Computed values

At the DFT-PBEsol level, Na2PbF2I4 (I4/mmm) shows an enthalpy of formation of -1.22 eV/atom. According to DFT-PBEsol, Cu1 Hf4 Mn1 (P4/mmm, no. 123) has an enthalpy of formation of -0.08 eV/atom. At the rVV10 level, Cl2 F2 Ru1 (Cmmm, no. 65) (remark: not the ground state) shows an enthalpy of formation of -1.31 eV/atom. According to SOGGA, Ag1 Cu2 In5 (Cm, no. 8) (remark: doubtful: it includes the strain energy of another functional's geometry) has an enthalpy of formation of 0.05 eV/atom.